First-principles data

crystal, symmetry, functional, result
Rh2PdSb, No. 139, PET-MAD-S 1.6 (machine-learned potential), shear modulus (Hill average) 52.96 GPa; Young's modulus (Hill average) 144.6 GPa; elastic constant C11 227.9 GPa; elastic constant C12 129.0 GPa; elastic constant C13 167.9 GPa; elastic constant C33 239.2 GPa
V6Nb, No. 148, MACE-MPA-0 (machine-learned potential), shear modulus (Hill average) 23.41 GPa; Young's modulus (Hill average) 67.03 GPa; elastic constant C11 197.5 GPa; elastic constant C12 160.3 GPa; elastic constant C13 144.9 GPa; elastic constant C33 181.2 GPa
CdZn3Se3Te, No. 25, PET-OMat-S (machine-learned potential), shear modulus (Hill average) 22.26 GPa; Young's modulus (Hill average) 57.95 GPa; Poisson's ratio (Hill average) 0.301; longitudinal speed of sound in a polycrystal 3.861 km/s; transverse speed of sound in a polycrystal 2.058 km/s; elastic Debye temperature 229.4 K
Ba4NaCuO6, No. 12, PBEsol, shear modulus (Hill average) 35.59 GPa; Young's modulus (Hill average) 92.48 GPa; highest zone-centre vibration of the computed cell 590.9 cm⁻¹; Poisson's ratio (Hill average) 0.299; longitudinal speed of sound in a polycrystal 4.591 km/s; transverse speed of sound in a polycrystal 2.458 km/s
CrCu3Te2Se2, No. 35, MACE-MPA-0 (machine-learned potential), shear modulus (Hill average) 14.42 GPa; Young's modulus (Hill average) 36.11 GPa; highest zone-centre vibration of the computed cell 294.8 cm⁻¹; energy of mixing from CrCu3Se4 and CrCu3Te4 in the P-43m structure -5.233 meV/atom; Poisson's ratio (Hill average) 0.252; longitudinal speed of sound in a polycrystal 2.824 km/s
BaSrHgAs2, No. 36, PET-OMat-S (machine-learned potential), shear modulus (Hill average) 21.35 GPa; Young's modulus (Hill average) 53.49 GPa; Poisson's ratio (Hill average) 0.253; longitudinal speed of sound in a polycrystal 3.249 km/s; transverse speed of sound in a polycrystal 1.869 km/s; elastic Debye temperature 196.2 K
LaAu4In, F-43m, SOGGA, shear modulus (Hill average) 28.93 GPa; Young's modulus (Hill average) 80.52 GPa; elastic constant C11 143.1 GPa; elastic constant C12 114.5 GPa; elastic constant C44 46.29 GPa; Poisson's ratio (Hill average) 0.392
KVBr6, No. 216, PBEsol, shear modulus (Hill average) 2.08 GPa; Young's modulus (Hill average) 5.87 GPa; elastic constant C11 11.99 GPa; elastic constant C12 10.20 GPa; elastic constant C44 3.62 GPa; highest zone-centre vibration of the computed cell 207.8 cm⁻¹
NiYScSiO6, No. 146, PET-OMat-S (machine-learned potential), shear modulus (Hill average) 77.02 GPa; Young's modulus (Hill average) 199.6 GPa; highest zone-centre vibration of the computed cell 726.7 cm⁻¹; energy of mixing from NiY2SiO6 and NiSc2SiO6 in the R-3 structure 9.209 meV/atom; Poisson's ratio (Hill average) 0.296; longitudinal speed of sound in a polycrystal 7.233 km/s
Ru4Cu3NiP4, No. 215, SevenNet-0 (machine-learned potential), shear modulus (Hill average) 34.16 GPa; Young's modulus (Hill average) 96.73 GPa; elastic constant C11 253.0 GPa; elastic constant C12 160.4 GPa; elastic constant C44 27.83 GPa; Poisson's ratio (Hill average) 0.416
BaSrCdB2O6, No. 8, PBEsol, shear modulus (Hill average) 37.64 GPa; Young's modulus (Hill average) 99.44 GPa; highest zone-centre vibration of the computed cell 1239 cm⁻¹; energy of mixing from Ba2CdB2O6 and Sr2CdB2O6 in the C2/m structure 7.606 meV/atom; Poisson's ratio (Hill average) 0.321; longitudinal speed of sound in a polycrystal 5.160 km/s
GaAl2As2Bi, No. 119, PBEsol, shear modulus (Hill average) 32.61 GPa; Young's modulus (Hill average) 82.64 GPa; elastic constant C11 111.1 GPa; elastic constant C12 22.27 GPa; elastic constant C13 43.79 GPa
Ca2AgSb, No. 225, PET-MAD-S 1.6 (machine-learned potential), shear modulus (Hill average) 22.12 GPa; Young's modulus (Hill average) 56.10 GPa; elastic constant C11 73.16 GPa; elastic constant C12 23.96 GPa; elastic constant C44 20.60 GPa; Poisson's ratio (Hill average) 0.268
Ag4SSe, P4mm, PBEsol, shear modulus (Hill average) 9.77 GPa; Young's modulus (Hill average) 26.23 GPa; elastic constant C11 75.91 GPa; elastic constant C12 21.14 GPa; elastic constant C13 14.84 GPa
CoCu3Al2, No. 65, SevenNet-0 (machine-learned potential), shear modulus (Hill average) 33.81 GPa; Young's modulus (Hill average) 93.74 GPa; Poisson's ratio (Hill average) 0.386; longitudinal speed of sound in a polycrystal 5.190 km/s; transverse speed of sound in a polycrystal 2.235 km/s; elastic Debye temperature 324.7 K
VMoSi4, No. 12, PET-OMAD-S (machine-learned potential), shear modulus (Hill average) 148.5 GPa; Young's modulus (Hill average) 352.7 GPa; Poisson's ratio (Hill average) 0.187; longitudinal speed of sound in a polycrystal 8.331 km/s; transverse speed of sound in a polycrystal 5.167 km/s; elastic Debye temperature 723.2 K